Computed values

crystal  space group  system  method  remark  result  experimental value
BaSrTiSe4  P2_1/m  neutral Ti-site vacancy, 28-atom cell  HSE  -  calculated maximum bandgap in the neighbourhood of the Fermi energy 2.306 eV; calculated energy gap between occupied and unoccupied states 2.306 eV  -
Ca2SbAt  R-3m  Br substituting for At, 1 in 7  DFT-LDA  -  calculated maximum bandgap in the neighbourhood of the Fermi energy 1.083 eV; calculated energy gap between occupied and unoccupied states 1.083 eV  -
Mg2Zn5S7  R3m  -  HISS+SOC  -  calculated maximum bandgap in the neighbourhood of the Fermi energy 4.007 eV; calculated energy gap between occupied and unoccupied states 4.007 eV  -
Sr2ZnSi2O7  P-421m  -  DD-r²SCANH  -  calculated maximum bandgap in the neighbourhood of the Fermi energy 7.796 eV; calculated energy gap between occupied and unoccupied states 7.796 eV  -
In3Al4As5Sb2  Cm  neutral Sb-on-As antisite (site 4 of 5), 42-atom cell  HLE16  -  calculated maximum bandgap in the neighbourhood of the Fermi energy 0.565 eV; calculated energy gap between occupied and unoccupied states 0.565 eV  -
YC3O6H3  R3m  neutral H-site vacancy, 26-atom cell  GGA-PBEsol  doubtful  calculated maximum bandgap in the neighbourhood of the Fermi energy 1.511 eV  -
KNaTiF6  P312  -  HSE12  -  calculated maximum bandgap in the neighbourhood of the Fermi energy 7.951 eV; calculated energy gap between occupied and unoccupied states 7.951 eV  -
chalcopyrite copper gallium sulfide  -  C-for-Ga substitution, 10% C  GGA-PBEsol  doubtful: the cell's symmetry or starting geometry may have kept it from a lower structure  calculated maximum bandgap in the neighbourhood of the Fermi energy 0.611 eV; calculated energy gap between occupied and unoccupied states 0.000 eV  undoped CuGaS2 (chalcopyrite, I-42d): band gap 2.4 eV (300 K)
ordered In0.125Ga0.875Sb  Pmm2  -  HSE  -  calculated maximum bandgap in the neighbourhood of the Fermi energy 0.549 eV; calculated energy gap between occupied and unoccupied states 0.549 eV  -
lithium indium tungstate  C2/c  Cl-for-O substitution (site 4 of 4), 1 in 32  r²SCAN+rVV10  -  calculated maximum bandgap in the neighbourhood of the Fermi energy 3.171 eV; calculated energy gap between occupied and unoccupied states 0.280 eV  -
Sc2S2Se  Immm  Ti-for-Sc substitution, 1 in 18  PBE0  doubtful: the run may have ended in a false, metastable or unconverged electronic or spin state  calculated maximum bandgap in the neighbourhood of the Fermi energy 2.541 eV; calculated energy gap between occupied and unoccupied states 2.541 eV  -
BaZrSiO5  C2/c  Sr-for-Ba substitution, 1 in 4  r²SCAN+D3(BJ)-ATM  -  calculated maximum bandgap in the neighbourhood of the Fermi energy 4.622 eV; calculated energy gap between occupied and unoccupied states 4.622 eV  -
CdIn2O4  I41/amd  Ta substituting for Cd, 1 in 4  HSE  -  calculated maximum bandgap in the neighbourhood of the Fermi energy 1.717 eV; calculated energy gap between occupied and unoccupied states 0.000 eV  -
V2IrCoGe2  Pm  W-for-vanadium substitution (site 2 of 8), 1 in 16  HSE  -  calculated maximum bandgap in the neighbourhood of the Fermi energy 1.261 eV; calculated energy gap between occupied and unoccupied states 0.000 eV  -
BaSi4O9  P-6c2  -  GGA-PBEsol  -  calculated maximum bandgap in the neighbourhood of the Fermi energy 4.461 eV; calculated energy gap between occupied and unoccupied states 4.461 eV  -
Mg2Cd2STe3  P1  Bi-for-Te substitution (next to 3 Cd and 1 Mg), 1 in 12  rVV10  -  calculated maximum bandgap in the neighbourhood of the Fermi energy 0.386 eV; calculated energy gap between occupied and unoccupied states 0.000 eV  -